Relaxed structures from a DFT study of Al on La's site in La2O3 (P-3m1)

They can include metastable forms, forms that only their symmetry keeps from distorting, and reference structures, such as a clean host or a free molecule. Many lattices were held, and may come from another functional. Learned potentials proposed many of the starting structures, and made any amorphous part.

A supercell with the defect (1 Al, 27 La and 42 O atoms, charge -1, net moment 1 μB), relaxed in r2SCAN:
70
Lattice="9.8381 -3.408 0 1.9676 -10.224 -6.127 -1.9676 10.224 -6.127" pbc="T T T"
La 5.916 -1.157 -10.761
La 1.954 -1.115 -10.799
La 7.857 -4.583 -10.7
O 9.903 -5.713 -10.055
O 3.906 -2.275 -10.081
O 1.982 1.137 -10.128
O 5.953 1.156 -10.092
O 7.918 -2.276 -10.039
O 3.928 -4.548 -8.325
O 1.929 -1.133 -8.281
O 5.895 -1.135 -8.3
O 0.025 2.309 -8.288
O 3.941 2.283 -8.331
O 7.869 2.359 -8.294
O 9.873 -8.076 -8.247
O 7.795 -4.529 -8.224
La 7.759 -9.08 -7.688
La 5.852 -5.82 -7.69
La 9.761 -5.761 -7.694
La 3.917 -2.27 -7.682
La 7.88 -2.267 -7.672
La 1.985 1.147 -7.687
La 5.918 1.151 -7.677
La 0.004 4.608 -7.667
La 3.922 4.586 -7.673
La 2.044 -5.781 -7.648
O 10.025 -10.361 -6.176
O 3.936 -0.01 -6.204
O 1.959 3.478 -6.199
O 0.006 7.011 -6.239
O 7.785 -6.887 -6.14
O 1.967 -3.405 -6.121
O 9.796 -3.38 -6.146
O 7.872 0.029 -6.142
O 5.865 3.398 -6.1
O 3.971 6.816 -6.108
O 6.193 -10.369 -6.034
O 3.916 -6.515 -5.988
O 5.879 -3.357 -6.022
O 7.591 6.606 -6.023
La 1.951 -1.135 -4.793
La -0.023 2.303 -4.775
La 5.907 -7.953 -4.682
La 1.987 -7.941 -4.656
La 7.852 -4.514 -4.659
La 3.999 2.317 -4.697
La 9.855 -7.922 -4.62
La 3.941 -4.522 -4.628
La 5.896 -1.183 -4.634
La 7.788 2.263 -4.561
La 1.951 5.701 -4.65
O 1.968 1.161 -4.197
O 5.926 -5.676 -3.952
O 9.88 -5.637 -3.995
O 7.943 -2.227 -3.955
O 5.851 1.054 -3.983
O -0.021 4.512 -3.988
O 3.809 4.524 -3.971
O 1.93 -5.66 -3.921
O 3.846 -2.168 -3.928
Al 1.937 1.132 -2.388
O 3.941 -4.456 -2.16
O 7.872 -4.529 -2.238
O 5.955 -1.166 -2.19
O 1.931 -0.643 -2.156
O 0.405 2.034 -2.157
O 3.474 1.997 -2.115
La 9.874 -5.549 -1.524
La 7.966 -2.292 -1.503
La 3.911 -2.124 -1.525

A supercell with the defect (1 Al, 27 La and 42 O atoms, charge -1, net moment 1 μB), relaxed in HSE06:
70
Lattice="9.8381 -3.408 0 1.9676 -10.224 -6.127 -1.9676 10.224 -6.127" pbc="T T T"
La 5.914 -1.167 -10.751
La 1.938 -1.127 -10.78
La 0.016 2.295 -10.762
La 7.853 -4.59 -10.694
O 3.902 -2.265 -10.076
O 1.987 1.136 -10.135
O 5.964 1.152 -10.083
O 9.898 -5.727 -10.048
O 7.924 -2.282 -10.036
O 3.926 -4.536 -8.326
O 1.914 -1.134 -8.287
O 5.897 -1.141 -8.3
O 0.028 2.312 -8.287
O 3.944 2.278 -8.33
O 7.869 2.359 -8.284
O 9.864 -8.086 -8.239
O 7.791 -4.53 -8.223
La 7.742 -9.082 -7.698
La 2.048 -5.785 -7.654
La 5.848 -5.82 -7.698
La 9.746 -5.773 -7.701
La 3.908 -2.257 -7.689
La 7.886 -2.27 -7.679
La 1.986 1.141 -7.697
La 5.92 1.142 -7.679
La 0.014 4.61 -7.671
La 3.913 4.585 -7.68
O 0.019 7.062 -6.263
O 10.08 -10.401 -6.182
O 3.916 -0.028 -6.232
O 1.951 3.505 -6.213
O 6.239 -10.369 -6.053
O 7.76 -6.906 -6.149
O 1.956 -3.387 -6.108
O 9.782 -3.37 -6.145
O 7.872 0.023 -6.136
O 5.845 3.379 -6.082
O 3.968 6.812 -6.09
O 3.899 -6.484 -6.002
O 5.885 -3.354 -5.996
O 7.583 6.561 -6.032
La 1.95 -1.134 -4.789
La -0.03 2.308 -4.773
La 5.923 -7.952 -4.659
La 4.004 2.329 -4.689
La 9.862 -7.912 -4.592
La 3.944 -4.519 -4.626
La 7.846 -4.504 -4.642
La 5.898 -1.196 -4.62
La 1.952 5.705 -4.634
La 7.765 2.251 -4.538
O 1.968 1.17 -4.223
O 9.871 -5.637 -3.994
O 5.837 1.041 -3.987
O -0.026 4.522 -3.992
O 3.798 4.528 -3.967
O 1.93 -5.654 -3.91
O 5.923 -5.682 -3.949
O 3.845 -2.164 -3.929
O 7.945 -2.229 -3.949
Al 1.935 1.138 -2.416
O 3.944 -4.453 -2.169
O 7.863 -4.533 -2.238
O 5.963 -1.172 -2.195
O 1.929 -0.637 -2.187
O 0.402 2.037 -2.186
O 3.471 2.003 -2.135
La 9.879 -5.539 -1.53
La 7.968 -2.294 -1.507
La 3.911 -2.119 -1.533

A supercell with the defect (1 Al, 27 La and 42 O atoms, charge -1, net moment 1 μB), relaxed in PBEsol:
70
Lattice="9.8381 -3.408 0 1.9676 -10.224 -6.127 -1.9676 10.224 -6.127" pbc="T T T"
La 5.914 -1.177 -10.752
La 1.934 -1.133 -10.774
La 0.018 2.307 -10.759
La 7.85 -4.585 -10.7
O 3.9 -2.266 -10.071
O 1.986 1.136 -10.13
O 5.962 1.145 -10.082
O 9.893 -5.726 -10.042
O 7.93 -2.278 -10.032
O 9.856 -8.08 -8.251
O 3.929 -4.536 -8.326
O 1.915 -1.136 -8.287
O 5.901 -1.148 -8.305
O 0.031 2.319 -8.282
O 3.946 2.278 -8.336
O 7.869 2.357 -8.289
O 7.784 -4.537 -8.227
La 7.744 -9.095 -7.69
La 2.04 -5.78 -7.656
La 5.841 -5.821 -7.688
La 9.75 -5.768 -7.694
La 3.911 -2.254 -7.686
La 7.891 -2.275 -7.679
La 1.99 1.143 -7.697
La 5.921 1.136 -7.678
La 0.017 4.618 -7.667
La 3.913 4.584 -7.681
O 0.016 7.073 -6.27
O 10.086 -10.399 -6.187
O 7.758 -6.914 -6.152
O 3.928 -0.024 -6.241
O 1.971 3.515 -6.212
O 6.242 -10.381 -6.061
O 1.948 -3.389 -6.105
O 9.775 -3.375 -6.148
O 7.866 0.024 -6.13
O 5.841 3.38 -6.081
O 3.969 6.798 -6.061
O 3.883 -6.479 -6.004
O 5.886 -3.352 -5.983
O 7.575 6.561 -6.041
La 1.942 -1.138 -4.794
La -0.035 2.31 -4.78
La 5.93 -7.954 -4.656
La 4.001 2.325 -4.709
La 9.858 -7.91 -4.594
La 3.942 -4.514 -4.627
La 7.841 -4.501 -4.646
La 5.899 -1.192 -4.621
La 1.968 5.7 -4.631
La 7.768 2.249 -4.544
O 1.967 1.17 -4.242
O 5.919 -5.685 -3.952
O 9.866 -5.637 -3.993
O 5.837 1.051 -3.972
O -0.022 4.524 -3.994
O 1.93 -5.649 -3.902
O 3.843 -2.162 -3.932
O 7.946 -2.226 -3.948
O 3.811 4.516 -3.947
Al 1.937 1.139 -2.421
O 7.859 -4.527 -2.243
O 3.944 -4.448 -2.171
O 5.962 -1.178 -2.194
O 1.927 -0.65 -2.2
O 0.393 2.046 -2.197
O 3.488 2.01 -2.147
La 9.874 -5.541 -1.53
La 7.978 -2.291 -1.509
La 3.899 -2.117 -1.535

A supercell with the defect (1 Al, 27 La and 42 O atoms, charge -1, net moment 1 μB), relaxed in RPBE:
70
Lattice="9.8381 -3.408 0 1.9676 -10.224 -6.127 -1.9676 10.224 -6.127" pbc="T T T"
La 5.913 -1.158 -10.765
La 1.955 -1.112 -10.809
La 7.858 -4.586 -10.705
O 9.905 -5.716 -10.061
O 3.903 -2.277 -10.084
O 1.981 1.139 -10.143
O 5.954 1.156 -10.1
O 7.916 -2.275 -10.048
O 3.931 -4.544 -8.316
O 1.927 -1.127 -8.283
O 5.894 -1.135 -8.303
O 0.026 2.309 -8.294
O 3.94 2.282 -8.336
O 7.867 2.358 -8.291
O 9.873 -8.075 -8.248
O 7.797 -4.527 -8.229
La 7.765 -9.084 -7.683
La 5.857 -5.817 -7.688
La 9.761 -5.762 -7.697
La 3.914 -2.265 -7.684
La 7.881 -2.264 -7.677
La 1.985 1.149 -7.693
La 5.917 1.15 -7.68
La 0.005 4.609 -7.669
La 3.92 4.584 -7.675
La 2.043 -5.779 -7.647
O 10.023 -10.359 -6.182
O 3.937 -0.009 -6.207
O 1.96 3.482 -6.203
O 0.008 7.004 -6.244
O 7.79 -6.885 -6.149
O 1.964 -3.397 -6.121
O 9.793 -3.375 -6.143
O 7.873 0.025 -6.143
O 5.861 3.39 -6.099
O 3.964 6.807 -6.104
O 6.184 -10.368 -6.032
O 3.913 -6.522 -5.988
O 5.886 -3.352 -6.016
O 7.6 6.606 -6.024
La 1.951 -1.135 -4.793
La -0.024 2.304 -4.774
La 5.906 -7.953 -4.692
La 1.987 -7.938 -4.665
La 7.854 -4.509 -4.658
La 4.005 2.317 -4.696
La 9.855 -7.919 -4.622
La 3.943 -4.523 -4.634
La 5.897 -1.186 -4.633
La 7.788 2.261 -4.563
La 1.954 5.7 -4.649
O 1.971 1.164 -4.193
O 5.929 -5.677 -3.96
O 9.88 -5.635 -3.993
O 5.85 1.052 -3.976
O -0.019 4.512 -3.987
O 3.811 4.52 -3.965
O 1.929 -5.658 -3.927
O 3.845 -2.168 -3.93
O 7.946 -2.224 -3.948
Al 1.941 1.132 -2.367
O 3.942 -4.458 -2.167
O 7.87 -4.531 -2.232
O 5.956 -1.17 -2.182
O 1.934 -0.654 -2.136
O 0.398 2.04 -2.134
O 3.491 2.004 -2.093
La 9.875 -5.552 -1.522
La 7.967 -2.292 -1.498
La 3.91 -2.13 -1.524
